DFT results

| Compound | Space group | Theory | Result | measured |
|---|---|---|---|---|
| tetragonal Cu2CdTiSe4 | No. 121 | HSE | computed direct band gap 1.67 eV; mass density 5.30 g/cm³; energy relative to competing phases 78 meV per atom | - |
| Zr$_5$Li$_4$N$_7$ | P$\bar{3}$m1 | r²SCAN | mean atomic volume 10.8 A^3/atom | - |
| TiZr$_4$Hf$_3$O$_{16}$ | I$\bar{4}$m2 | r²SCAN | shear modulus G 55 GPa; elastic modulus 154 GPa | - |
| ZnRu$_2$As$_2$ | P$\bar{4}$c2 | HSE | computed direct band gap 0.93 eV; mass density 9.18 g/cm³; energy relative to competing phases 70 meV per atom | - |
| Ga$_2$Te$_5$ (100) surface | P4/mcc | r2SCAN+rVV10 | surface energy σ 0.22 J m-2 | - |
| rhombohedral NbLiO$_3$ | R3c | r²SCAN | shear modulus G 67 GPa; elastic modulus 169 GPa | shear modulus = 66.86 GPa (trigonal, single crystal, 298 K, Hill average of single-crystal constants, adiabatic, ultrasonic pulse), Young's modulus = 170 GPa |
| GaScBiO$_4$ | R$\bar{3}$m | r²SCAN | mean atomic volume 13.3 A^3/atom | - |
| VTa$_2$B$_2$ (110) surface | P4/mbm | r²SCAN | surface energy σ 3.83 J m-2 | - |
| BNH | P2$_1$/c | r2SCAN+rVV10 | magnetization M 0.00 μ_B/atom | - |
| Sr2NiO4 | Fd-3m | r²SCAN | mass density 4.64 g/cm³; energy relative to competing phases 452 meV per atom; atomization energy per atom 4.59 eV per atom; Fermi-level density of states 0.46 per eV per atom | - |
| PtPdOs$_2$Zr$_2$Hf$_2$Sb$_4$ (100) surface | C2 | r²SCAN | surface energy σ 2.02 J m-2 | - |
| Al$_3$ScN$_4$ | Pmn2$_1$ | PBEsol's harmonic phonons, and in part a learned potential's expansion of a structure that it relaxed and DFT didn't | zero-point renormalization of the band gap -406 meV; band gap shift ΔE$_g$ at room temperature with respect to the static-lattice value -500 meV; dE_g/dT near 300 K -0.573 meV/K | - |
| CuLi$_2$As | F$\bar{4}$3m | r²SCAN | mass density 4.84 g/cm³; energy relative to competing phases 48 meV per atom; atomization energy per atom 3.02 eV per atom | - |
| Mg$_3$Ca$_2$SrLiNa$_2$Sb$_2$PTe$_3$ | Cm | r2SCANh | computed VBM–CBM gap 2.55 eV | - |
| Bi$_2$NbCs$_7$Sb$_2$ | Pmn2$_1$ | r2SCAN+rVV10 | shear modulus G 4 GPa; elastic modulus 12 GPa | - |
| Ni$_{11}$Ti$_3$H$_2$ | Cmmm | r²SCAN | shear modulus G 101 GPa; elastic modulus 262 GPa | - |